According to DFT-r2SCAN, tetragonal Ni8B3C (P422) has a density of states within about 0.4 eV of the Fermi level of 0.581 states/eV per atom, a shear modulus (Hill average) of 89.92 GPa, a Young's modulus (Hill average) of 243.2 GPa, an elastic constant C11 of 447.9 GPa, an elastic constant C12 of 234.9 GPa and an elastic constant C13 of 191.1 GPa. According to HISS+SOC, TaMo2AlB8 (P6/mmm) has a density of states within about 0.4 eV of the Fermi level of 0.237 states/eV per atom. At the DFT-r2SCAN level, orthorhombic Y2Mn3NiGe4 (C222) (remark: doubtful: the cell isn't fully relaxed) shows a density of states within about 0.4 eV of the Fermi level of 0.600 states/eV per atom, a spin polarisation near the Fermi level of -17.38 %, a largest spin moment on one atom of 3.497 μB and an energy of mixing from YMn2Ge2 and YNi2Ge2 in the I4/mmm structure of 35.07 meV/atom. At the HSE12 level, orthorhombic Ca2Pt5AuAl4 (Cmmm) (-0.75% uniaxial strain parallel to [001]) (remark: doubtful) shows a density of states within about 0.4 eV of the Fermi level of 0.222 states/eV per atom. At the BEEF-vdW level, tetragonal Ni8Al3C (P422) shows a density of states within about 0.4 eV of the Fermi level of 0.724 states/eV per atom. According to TM, rock-salt ZrO (Fm-3m) has a density of states within about 0.4 eV of the Fermi level of 0.484 states/eV per atom. According to WC, Ti3InN (Pm-3m) has a density of states within about 0.4 eV of the Fermi level of 1.098 states/eV per atom. According to DFT (LDA), orthorhombic SnGe8Pb3 (Pmm2) has a density of states within about 0.4 eV of the Fermi level of 0.172 states/eV per atom. According to revTPSS, orthorhombic V5Ge (Cmmm) has a density of states within about 0.4 eV of the Fermi level of 1.000 states/eV per atom. According to rev-vdW-DF2, tetragonal IrGaO4 (I41md) has a density of states within about 0.4 eV of the Fermi level of 0.412 states/eV per atom. At the DFT-PBEsol level, triclinic Ta10NiIr (P-1) shows a density of states within about 0.4 eV of the Fermi level of 0.745 states/eV per atom, a shear modulus (Hill average) of 80.27 GPa, a Young's modulus (Hill average) of 215.3 GPa, a highest zone-centre vibration of the computed cell of 194.6 cm⁻¹, a Poisson's ratio (Hill average) of 0.341 and a longitudinal speed of sound in a polycrystal of 4.421 km/s. According to r²SCAN+SOC, Pb7Ge4Si (P3m1) (on the lattice of Sn7Ge4Si) has a density of states within about 0.4 eV of the Fermi level of 0.194 states/eV per atom. According to optB86b-vdW, trigonal TiMo3S5Se3 (P3m1) (same cell size and shape as TiSn3S5Se3) has a density of states within about 0.4 eV of the Fermi level of 0.827 states/eV per atom, a spin polarisation near the Fermi level of 28.35 % and a largest spin moment on one atom of 1.874 μB. According to r²SCAN+SOC, tetragonal MgLa2 (P4/mmm) has a density of states within about 0.4 eV of the Fermi level of 1.195 states/eV per atom. At the DFT-PBEsol level, rhombohedral RhAl (R-3m) shows a density of states within about 0.4 eV of the Fermi level of 0.352 states/eV per atom, a shear modulus (Hill average) of 112.5 GPa, a Young's modulus (Hill average) of 287.0 GPa, an elastic constant C11 of 368.6 GPa, an elastic constant C12 of 140.5 GPa and an elastic constant C13 of 132.6 GPa. At the DFT-PBEsol level, orthorhombic Pt3SiGe (Cmcm) shows a density of states within about 0.4 eV of the Fermi level of 0.371 states/eV per atom, a shear modulus (Hill average) of 58.04 GPa, a Young's modulus (Hill average) of 159.2 GPa, a highest zone-centre vibration of the computed cell of 366.5 cm⁻¹, an energy of mixing from Pt3Ge2 and Pt3Si2 in the Cmcm structure of -12.63 meV/atom and a Poisson's ratio (Hill average) of 0.371.